Computed values

Within r2SCAN meta-GGA, WMoGeSi3 in Cm is found to have a unit cell dimension a of 8.534 angstrom, a lattice parameter b of 3.239 angstrom, a c-axis length of 6.480 angstrom and a β (conventional cell) of 112.2 deg.